formula; system; theory; remark; theoretical VBM–CBM gap (counting any defect levels) [eV]
Hf₀.₂₅Zr₀.₇₅O₂:Ca (3.12 cat%) in the monoclinic P21/c phase with compensating V_O on 1.56% of sites; fully relaxed, single Zr₂₄Hf₇CaO₆₃ SQS; hybrid DFT (HSE06); not checked against measurements; 5.28